With r2SCAN, we obtain for In₂GaAs₃ in Imm2 a formation energy of -0.40 eV/atom.
Calculations on TaW₃S₈ in P-6m2 with optB88-vdW yield a formation energy of -1.10 eV/atom.
With PBEsol, we obtain for In₂B₂PBi₃ in Pmm2 a formation energy of 0.40 eV/atom.
Calculations on La₂GaAlS₆ in C2/m with PBE yield a formation energy of -1.44 eV/atom.
Calculations on Pb₂CdF₆ in I4/mmm with SevenNet-0 (machine-learned potential) yield a formation energy of -2.20 eV/atom.
Calculations on BaSnZr₂O₆ in P4/mmm with PBE (remark: doubtful: it includes the strain energy of another functional's geometry) yield a formation energy of -2.77 eV/atom.
Calculations on Zn₅Se₂Te₃ in Cm with WC (remark: doubtful: it includes the strain energy of another functional's geometry) yield a formation energy of -0.39 eV/atom.
With PBEsol, we obtain for IrCu in Cmmm a formation energy of 0.22 eV/atom.
Calculations on LuTaO₄ (lutetium tantalate) in I-4m2 with r2SCAN (remark: doubtful: it includes the strain energy of another functional's geometry) yield a formation energy of -3.56 eV/atom.
With LAK, we obtain for In₄O₄TeSe in Cmmm (remark: doubtful: it includes the strain energy of another functional's geometry) a formation energy of -1.18 eV/atom.
Calculations on Pb₅GeS₄Se₂ in C2/m with SevenNet-l3i5 (machine-learned potential) yield a formation energy of -0.47 eV/atom.
With vdW-DF-cx, we obtain for BN (boron nitride) in Fmm2 (remark: doubtful: it includes the strain energy of another functional's geometry) a formation energy of -1.34 eV/atom. Measurements on BN (hexagonal (graphite-like), P63/mmc) find a formation enthalpy of -254 kJ/mol, or -1.32 eV/atom.
With PET-OMat-S (machine-learned potential), we obtain for Ta2Mo2GeSi7 in Imm2 a formation energy of -0.38 eV/atom.
With PBE, we obtain for GeSb in P63/mmc a formation energy of 0.17 eV/atom.
Calculations on Ni₅Zn₄Sn in P4/mmm with PBEsol (remark: doubtful: it includes the strain energy of another functional's geometry) yield a formation energy of -0.19 eV/atom.
Calculations on MoNi2Al in Fm-3m with PET-OMat-S (machine-learned potential) yield a formation energy of -0.19 eV/atom.
With PBE, we obtain for Bi₂GaInO₆ in P-6m2 (remark: doubtful: it includes the strain energy of another functional's geometry) a formation energy of -1.33 eV/atom.
With PBE, we obtain for Zr₂Mn₃Si₄ in Cmce a formation energy of -0.58 eV/atom.
With PBE, we obtain for YHg in Pm-3m a formation energy of -0.52 eV/atom.
Calculations on Hf₂ZrTiSi₄ in Pmm2 with r2SCAN yield a formation energy of -0.49 eV/atom.
With AM05, we obtain for GeSiO₄ in F-43m a formation energy of -1.99 eV/atom.
With LDA, we obtain for Mg₂MnSe₃ in C2/m (remark: doubtful: it includes the strain energy of another functional's geometry) a formation energy of -0.90 eV/atom.
With PBEsol, we obtain for AlCu in Pm-3m (starting from the P4/mmm structure) a formation energy of -0.16 eV/atom. As measured, AlCu (C2/m) has a formation enthalpy of -9.8 kcal/mol (298 K).
Calculations on In₄GaAlN₆ in Cm with r2SCAN (remark: doubtful: it includes the strain energy of another functional's geometry) yield a formation energy of -0.37 eV/atom.
With MACE-MPA-0 (machine-learned potential), we obtain for Sr₂HfSnO₆ in C2/m a formation energy of -2.98 eV/atom.
With WC, we obtain for RuPtNi₂Si₄ in Pm (remark: doubtful: it includes the strain energy of another functional's geometry) a formation energy of -0.61 eV/atom.
With r2SCAN, we obtain for Al₅P₃As₂ in R3m (remark: doubtful: it includes the strain energy of another functional's geometry) a formation energy of -0.69 eV/atom.
Calculations on Sn₂Zn₃O₅ in R3m with PBEsol yield a formation energy of -1.26 eV/atom.
With r2SCAN, we obtain for Sn₂CGe in P-6m2 (remark: doubtful: it includes the strain energy of another functional's geometry) a formation energy of 1.38 eV/atom.
With r2SCAN, we obtain for GePb₃C₃Sn in Pmm2 a formation energy of 1.05 eV/atom.
With r2SCAN, we obtain for PtMo2ReS8 in P3m1 (remark: doubtful: it includes the strain energy of another functional's geometry) a formation energy of -0.49 eV/atom.
Calculations on Sr₂ZrHfO₆ in P4/mcc with PW91 (remark: doubtful: it includes the strain energy of another functional's geometry) yield a formation energy of -3.44 eV/atom.